Simulation summary

MoO$_{2}$Cl/Mo$_{5}$Si$_{3}$(110) (Si-terminated)
functional: r²SCAN+rVV10//rev-vdW-DF2
remark: the same calculation in rev-vdW-DF2 missed its lab check on binding energies
adsorption free energy in the harmonic approximation at 200 °C and 10 Pa: -2.82 eV
adsorption free energy in the harmonic approximation at 300 °C and 10 Pa: -2.51 eV
adsorption free energy in the harmonic approximation at 400 °C and 10 Pa: -2.20 eV

Co dissolved interstitially in a-SiCN:H with 39% H, charge state 0, averaged over cells
functional: r²SCAN
remark: the glass is a bond-switching model
Bader charge on the cobalt (Co) atom at the migration transition state: 0.15 e
total magnetic moment at the transition state of migration: 1.5 μ_B
d$_{NN}$(Co) at the migration transition state: 1.58 Å
E$_{strain}$(TS) of the amorphous host, migration: 2.55 eV